First-principles data

Crystal & Symmetry & Theory & Result \\
\hline
Ti$_{7}$MnAl$_{24}$ & P4mm, #99 & DFT (r2SCAN) & density 3.48 g/cm³; energy above competing phases 14 meV/atom; cohesive energy 4.22 eV/atom; states at Fermi level 0.30 per eV per atom \\
YNb$_{2}$O$_{3}$ & P$\bar{1}$, #2 & DFT (r2SCAN) & net magnetic moment 0.00 μB per atom \\